Calculated properties

Task: estimate the LAK on r2SCAN geometries result for an O atom (bonded to 2 In and 1 Zn; 1.66 Å from the defect) at interstitial H (charge +1; as a hydroxyl; nearest metals Zn at 2.3 Å, Zn at 2.4 Å, In at 2.7 Å, Zn at 2.9 Å and Zn at 3.2 Å) in amorphous In-Zn oxide (In:Zn = 1:3) (remark: such values missed their lab check; a learned potential made the glass; includes a lasting rearrangement of the glass).
Answer: quadrupole coupling C_Q of ¹⁷O 2.54 MHz

Q: What does HSE06 on r2SCAN geometries give for a Ga atom (with a share of the trapped electrons; neighbours O at 1.89, 2.02, 2.10 and 2.10 Å; nearest metal Ga at 2.54 Å; 1.51 Å from the defect) at an O vacancy holding one H (charge -1; as H on metal; the missing O was bonded to 3 Ga; nearest metals Ga at 1.4 Å, Ga at 1.5 Å, Ga at 2.6 Å, Ga at 2.8 Å and Ga at 3.4 Å) in amorphous Ga2O3 (remark: such values missed their lab check; a learned potential made the glass; the structure isn't a minimum in HSE06; metals trap two of the electrons)?
A: The quadrupole coupling C_Q of ⁷¹Ga is -21.6 MHz and the field-gradient asymmetry η is 0.43.

Task: estimate the ωB97M-V/SMD//B3LYP-D4 result for the first transition state in the aqueous cleavage of the Si-O bond of Si(OH)3-OH by F⁻ (no further explicit waters, etchant at 1 mol/L, associative path; at this point: Si-F forms).
Answer: Si-O Wiberg bond order (bond to the leaving group) 0.72, intrinsic atomic orbital charge on the central Si 1.93 e, intrinsic atomic orbital charge on the leaving O -0.94 e and Si-F Wiberg bond order (forming bond) 0.17

Task: estimate the transition-state theory on PBEsol with r2SCAN+rVV10's prefactor result for a single Mn adatom on monolayer MoS2 under 3% of biaxial tension (remark: the same calculation in r2SCAN+rVV10 missed its lab check on barriers; functionals disagree on its spin).
Answer: rate per path of hopping in the easiest direction (25 °C) 1.1 s⁻¹, rate per path of hopping in the easiest direction (100 °C) 340 s⁻¹, rate per path of hopping in the easiest direction (250 °C) 240000 s⁻¹ and rate per path of hopping in the easiest direction (400 °C) 9.1e+06 s⁻¹

Task: estimate the LAK on r2SCAN geometries result for an O atom (of a hydroxyl; neighbours Ga at 1.91 Å (which has 4 O), Ga at 1.94 Å (5 O); H at 0.997 Å; 1.0 Å from the defect) at interstitial H (charge +1; as a hydroxyl; nearest metals Ga at 2.4 Å, Ga at 2.5 Å, Ga at 2.5 Å, Zn at 2.6 Å and In at 3.1 Å) in amorphous In-Ga-Zn oxide (In:Ga:Zn = 1:3:2) (remark: such values missed their lab check; a learned potential made the glass; the sign means little, as η is near 1).
Answer: quadrupole coupling C_Q of ¹⁷O -4.98 MHz and field-gradient asymmetry η 0.76

Q: What does optB86b-vdW on r2SCAN geometries give for Fe dissolved in Si2Zr [Cmcm] (Δμi ≤ 0 and vacancy E_f ≥ 0 as the only bounds on the rich limits, no limits from other compounds) (remark: the same calculation in r2SCAN missed its lab check; may not be converged with the cell's size; this route is in doubt)?
A: The equilibrium activation energy of diffusion by Zr vacancies, from its most stable site (Zr-rich) is 10.52 eV and the equilibrium activation energy of diffusion by Zr vacancies, from its most stable site (Si-rich) is 6.50 eV.

Q: What does PBE0-D3(BJ)/SMD//B3LYP-D4 give for aqueous HF etching of the Hf–O bond of Hf(OH)3-OZr(OH)3 (cluster model of doped/mixed HfO2) (3 additional explicit waters, etchant concentration 1 mol L⁻¹, via initial coordination of the entering ligand to the metal, not the lowest route located) (remark: this method missed its lab check; the metal has fewer neighbors than in many solids, so may react far more easily than its film; the metal may hold too few waters; ωB97M-V's barriers on metals are below measured ones; forms with a further bridge, which can be much lower, were left out)?
A: The Gibbs energy barrier at 25 °C (largest rise from the reactants or any minimum reached first) is 44.6 kJ/mol.

Task: estimate the CCSD(T)//ωB97X-D3(BJ) result for the gas-phase dissociative electron attachment e⁻ + GeCl2(SMe2) → GeCl2⁻ + Me2S (remark: not checked against measurements).
Answer: thermochemical threshold energy at 0 K -0.65 eV